Calculated properties

rev-vdW-DF2 run on Sb_Si in IrSi(011) (Si termination, depth 2.7 Å), lattice parameters b < a < c (remark: this method missed its lab check on pure metals; reference state: a whole plane shifted sideways, so it may depend on the slab's size) finished: solute segregation energy (zero at the corresponding site 4.5 Å deep, negative where this site is more stable) = 0.14 eV
PBE0-D3(BJ)//ωB97X-D3(BJ) run on the gas-phase silylation IrCl(CO)3 + Si2H6 → Ir(SiH3)(CO)3 + SiH3Cl (remark: not checked against measurements) finished: ΔH of reaction at 298 K = -53.3 kJ/mol
transition-state theory on rev-vdW-DF2 on r2SCAN+rVV10 geometries run on densified vitreous SiO2, one Ar atom (remark: not checked against measurements; the glass is a bond-switching model; uncertain by an order of magnitude or more; a real film may be far more permeable) finished: dilute-gas permeability at 25 °C (log10 of the value in mol/(m s Pa), median of 5 cells) = -53.4, dilute-gas permeability at 200 °C (log10 of the value in mol/(m s Pa), median of 5 cells) = -38.9, dilute-gas permeability at 400 °C (log10 of the value in mol/(m s Pa), median of 5 cells) = -31.6, dilute-gas permeability at 900 °C (log10 of the value in mol/(m s Pa), median of 5 cells) = -24.2
PBEsol run on GaN (wurtzite), Gd content 8.33% of cation sites, (0001) epitaxial film, 0% biaxial strain, alloy modeled by one Ga44Gd4N48 SQS (remark: the same calculation in HSE06 missed its lab check; 4f levels left out) finished: calculated energy band gap (counting any defect levels) = 1.83 eV
r2SCAN + spin-orbit coupling run on cubic Cu2ZnZr3 in Fd-3m, #227, cell and coordinates from the r²SCAN meta-GGA finished: average Fermi velocity = 2.02 ×10⁵ m/s
r2SCAN ΔSCF on HSE06 geometries run on amorphous SiO2 film on amorphous InGaZnO4, O atom (bonded to 2 Ga at 1.84 to 1.85 Å and 1 In at 2.37 Å; 1.9 Å from the defect's centre; 3.8 Å into the amorphous InGaZnO4 from the interface) at a Ga vacancy with added H (charge 0; 2.8 Å into the amorphous InGaZnO4 from the interface) in a stack (remark: atoms' shifts narrowly missed their lab check; one small model of the interface; includes a wider rearrangement of the stack) finished: ΔE_B(O 1s) relative to the same atom in the defect-free system = -0.89 eV
transition-state theory on r2SCAN+rVV10 run on amorphous WO3 with 4.1 OH per nm² (a model of tungsten's native oxide), reaction [C4H12NSi]H* + MoCl5 → [C4H12NSi]MoCl4* + HCl at a full inhibitor layer of bis(dimethylamino)dimethylsilane (bound by SiMe2(NMe2)2 + 2 H* → SiC4H13N* + C2H7N; 2.0 per nm²), less one molecule per cell,, 1.46 nm² cell, gas at 10 Pa (remark: not checked against measurements; from a constrained structure, not a true saddle; one patch of a glass that a learned potential made; with estimated vibrations) finished: common logarithm of the net per-site reaction rate in s⁻¹ at 250 °C, competition from other reactions ignored = -20.8, common logarithm of the net per-site reaction rate in s⁻¹ at 400 °C, competition from other reactions ignored = -13.5, common logarithm of the net per-site reaction rate in s⁻¹ at 550 °C, competition from other reactions ignored = -10.8
r2SCAN+rVV10 run on bare (0001)-oriented ruthenium surface, Zn atom (in C2H5Zn; bonded to C, and to 3 Ru of the surface) of the adsorbed product of the step ZnEt2 → ZnEt* + Et*, surface concentration Γ = 0.99 nm⁻² (remark: the product may have lower forms) finished: zinc–carbon bond length = 1.96 Å, shortest Zn(adsorbate)–Ru(surface) bond length = 2.63 Å, longest Zn–Ru bond length to the surface = 2.69 Å, height relative to the topmost heavy atom of the surface before adsorption = 2.1 Å
PBEsol on HSE06 geometries run on InGaZnO4 in P2/m, Al on Ga's site next to a vacancy of Zn, Ga and Zn ordered in rows, charge -1, spin 1/2, about C1 symmetry, nucleus: Zn with 4 O at 1.97 to 1.99 Å, 1.99 Å from the atom with the most spin (remark: this charge is never the stable one) finished: quadrupole coupling constant of ⁶⁷Zn = 7.79 MHz, spin density integrated over the atom's Voronoi cell = 0.010 electrons
binary-encounter-Bethe (BEB) theory on Hartree-Fock orbitals with an ωB97M-V threshold run on gaseous LaFCl2, name: dichlorofluorolanthanum (remark: not checked against measurements; Hartree-Fock's electronic state may differ from DFT's) finished: peak electron-impact TICS = 11.8 Å², E(σ_max) for electron-impact ionization = 76 eV
RPBE//r2SCAN+rVV10 run on rearranged F-containing amorphous Al2O3 after adsorption of 0.9 HF/nm², removal of one surface atom as AlF3(g), 1.11 nm² supercell (remark: not checked against measurements; a rebuilt layer, which a real surface needn't reach; an upper bound; one patch of a glass that a learned potential made) finished: lowest removal energy found among the sites, with any ligands supplied by the surface = 3.15 eV
r2SCAN run on MoSi2 in I4/mmm, Sn on Mo's site, rich limits set by the pure elements or spontaneous vacancies, ignoring other compounds (remark: not checked against measurements; may not be converged with the cell's size) finished: solution energy of Sn under Mo-rich conditions, relative to bulk Sn = 6.41 eV, solution energy of Sn under Si-rich conditions, relative to bulk Sn = 5.00 eV
RPBE//rev-vdW-DF2 run on CH3* → CH2* + H* on CH3-precovered Mo(110) (5.3 CH3/nm²), supercell area of 1.12 nm² (remark: not checked against measurements; the layer rearranges into a higher form than its reference, and a lower one may exist) finished: ΔE_r (each adsorbed species calculated separately) = -0.42 eV
scalar-relativistic r2SCAN run on an isolated pair of neutral Mn and Zr atoms, lowest electronic state found, spin-unrestricted finished: number of unpaired electrons (n_α − n_β) at r = 0.6 Å = 1, number of unpaired electrons (n_α − n_β) at r = 0.7 Å = 1, number of unpaired electrons (n_α − n_β) at r = 0.8 Å = 1, number of unpaired electrons (n_α − n_β) at r = 0.9 Å = 1, number of unpaired electrons (n_α − n_β) at r = 1 Å = 1, number of unpaired electrons (n_α − n_β) at r = 1.1 Å = 1
r2SCAN run on monoclinic HfO2 in P21/c, interstitial N, net spin 1 μB at charge +2 and 0 μB at charge +1 (remark: the host also self-traps holes; from an extrapolated curve; such barriers missed their lab check, and real ones can be far lower) finished: E_b,p (classical, CC diagram, q = +1 before capture) = 0.05 eV, non-radiative hole-capture barrier by Marcus theory, starting from charge state +1 = 0.06 eV
HSE06 on r2SCAN geometries run on interstitial Al in organosilicate glass (SiCOH) where methyl groups number one-third of the Si atoms, q = +1, E_F = E_g/2 above the VBM, average of the lowest-energy sites of all cells (remark: not checked against measurements; the glass is a bond-switching model) finished: solution energy referenced to the isolated Al atom = -2.86 eV
PBEsol + Boltzmann transport with a constant mean free path run on orthorhombic copper disulphide in Pnnm, #58, DFT-r2SCAN optimised structure, c_0 < a_0 < b_0 (remark: the same calculation in r2SCAN missed its lab check) finished: Hall carrier density at 295 K from the absolute value of the average Hall coefficient = 3.68 ×10²² cm⁻³, μ_H/λ at 295 K (mean free path λ in nm) = 1.39 cm²/(V s)
HSE06 ΔSCF on r2SCAN geometries run on wurtzite zinc(II) oxide, complex formed by Sn at the Zn position and N at the O position (Sn_Zn–N_O), charge +1, atom: Sn with 1 N at 1.97 Å and 3 O at 2.00 to 2.02 Å, part of the defect (remark: such values missed their lab check, which had only other elements) finished: Sn 3d XPS chemical shift vs. Sn on the Zn site (q = +2) = -1.16 eV
HSE06 + Boltzmann transport with a constant mean free path run on SrAuCd in Pnma, r2SCAN structure, axes b < a < c (remark: the same calculation in r2SCAN missed its lab check) finished: ordinary Hall effect (OHE) coefficient in a weak a-axis magnetic field at 295 K (negative for electrons) = 3.97 ×10⁻¹⁰ m³/C, ordinary Hall coefficient for B ∥ b and ω_cτ ≪ 1 at 295 K (R_H < 0 for electrons) = -2.93 ×10⁻¹⁰ m³/C, normal Hall coefficient at 295 K in a weak magnetic field parallel to c (negative for n-type conduction) = 3.04 ×10⁻¹⁰ m³/C, direction-averaged ordinary low-field Hall coefficient R_H at 295 K (negative for electrons) = 1.36 ×10⁻¹⁰ m³/C
LAK on r2SCAN geometries run on a-Ga-Zn-O (cation ratio Ga:Zn = 2:1), Zn atom (bonded to 4 O; to 5 O without the defect; 2.49 Å from the defect) at an O vacancy holding two H (charge 0; as two H on metals; the missing O was bonded to 3 Ga; nearest metals Ga at 1.6 Å, Ga at 2.2 Å, Ga at 3.1 Å, Zn at 3.2 Å and Ga at 3.3 Å) (remark: such values missed their lab check; a learned potential made the glass) finished: electric quadrupole interaction constant C_Q(⁶⁷Zn) = -21.5 MHz
r2SCAN+rVV10 run on amorphous Si3N4, surface groups: 4.3 NH2/nm² + 4.3 NH/nm², reaction [CH3O3S]* + HfCl4 → Cl* + [CH3O3S]HfCl3 at a full inhibitor layer of methanesulfonic acid (bound by MeSO3H + NH2* → CH3SO3* + NH3; 3.4 per nm²), less one molecule per cell,, surface cell area 1.16 nm² (remark: one patch of a glass that a learned potential made; the slab has a lower form) finished: TS bond length of the reacting Hf–O pair = 2.80 Å, TS bond length of the reacting Cl–Si pair = 2.15 Å, TS bond length of the reacting Hf–Cl pair = 2.64 Å, TS bond length of the reacting O–Si pair = 3.14 Å
PBEsol ΔSCF on r2SCAN+rVV10 geometries run on bare (110)-oriented tungsten surface, C atom (bonded to 2 H, C and S) of intact adsorbed EtSH, surface concentration Γ = 0.88 nm⁻² (remark: not checked against measurements; at best metastable, as a reacted form is lower) finished: core-level C 1s binding-energy shift (relative to C bonded to 2 H, C and S in gaseous EtSH, after adding the adsorbate-free surface's work function) = -1.59 eV
rev-vdW-DF2 run on O_Co in CoAl(110) (Al/Co-terminated, site depth 2.1 Å), off-site relaxation of O (remark: this method missed its lab check on pure metals; metastable, as the impurity lies over 1 eV lower away from the site) finished: substitutional formation energy (O from H2O(g) − H2(g), Co to ferromagnetic solid Co) = 1.26 eV, solute segregation energy (zero at the corresponding site 4.1 Å deep, negative where this site is more stable) = -0.34 eV
ωB97M-V//ωB97X-D3(BJ) run on product complex of the gas-phase protolysis NiCp2 + HCl → NiCpCl + CpH, triplet multiplicity (remark: not checked against measurements) finished: 298 K enthalpy referenced to the isolated reactants = -27.0 kJ/mol